- L12 VCo3: MS-PBEl density of states within about 0.4 eV of the Fermi level 0.683 states/eV per atom
- Ir5 Rh3 (space group Cmmm), Ag-on-Rh substitution (next to 10 Ir and 2 Rh), 1 of 12 replaced: r2SCAN meta-GGA density of states within about 0.4 eV of the Fermi level 1.071 states/eV per atom
- Ta2WRu (space group Fm-3m): DFT (PBEsol) (remark: doubtful) density of states within about 0.4 eV of the Fermi level 0.466 states/eV per atom
- C5 Si1 Ta4 Zr2 (space group Pm): optB88-vdW density of states within about 0.4 eV of the Fermi level 0.313 states/eV per atom
- Co7 Pt1 (space group Fm-3m), Pd-on-Pt substitution, 1 of 4 replaced: r2SCAN meta-GGA density of states within about 0.4 eV of the Fermi level 0.847 states/eV per atom, spin polarisation near the Fermi level -71.24 %, net spin moment of the cell 54.55 μB, largest spin moment on one atom 2.004 μB
- Zr7TiN8 (space group P4/mmm), neutral Zr vacancy (site 2 of 3), 32-atom cell: HISS density of states within about 0.4 eV of the Fermi level 0.266 states/eV per atom
- A15 V3Au (space group Pm-3n): MS-PBEl density of states within about 0.4 eV of the Fermi level 1.328 states/eV per atom
- Cu2 In1 Rh1 (space group I-4m2): r2SCAN meta-GGA density of states within about 0.4 eV of the Fermi level 0.358 states/eV per atom
- Ti4SiC2S (space group P-6m2): HISS density of states within about 0.4 eV of the Fermi level 0.261 states/eV per atom
- Sr5Al5Sn (space group P-6m2), Pb substituting for Al (3-fold site), 1 in 20: OFR2 density of states within about 0.4 eV of the Fermi level 0.354 states/eV per atom
- Be17Ta2 (space group R-3m), neutral Be-on-Ta antisite, 38-atom cell: SCAN density of states within about 0.4 eV of the Fermi level 0.149 states/eV per atom
- cabriite (Pd2CuSn), Au-on-Pd substitution (site 3 of 5), 6.25% Au substitution: HSE06 hybrid DFT density of states within about 0.4 eV of the Fermi level 0.380 states/eV per atom
- Ag1 In1 (space group P6/mmm), Pb-on-Ag substitution, 1 of 18 replaced: r2SCAN meta-GGA density of states within about 0.4 eV of the Fermi level 0.322 states/eV per atom
- O6 Sr3 Ti2 (space group I4/mmm): HSE06 hybrid DFT density of states within about 0.4 eV of the Fermi level 0.162 states/eV per atom
- Bi1 C2 Ge1 Hf4 (space group P-6m2): SOGGA11 density of states within about 0.4 eV of the Fermi level 0.420 states/eV per atom
- V3B2 (space group P4/mbm), Sc substituting for V (12-fold site), 1 in 18: DFT (PBEsol) density of states within about 0.4 eV of the Fermi level 0.472 states/eV per atom